Simulation summary

| Formula | Space group | System | Functional | Computed minimum direct band gap [eV] |
|---|---|---|---|---|
| ordered In₀.₇₅Ga₀.₂₅P₀.₇₅As₀.₂₅ | #38 | +2% biaxial strain in the (001) plane | DD-r2SCANH | 1.105 |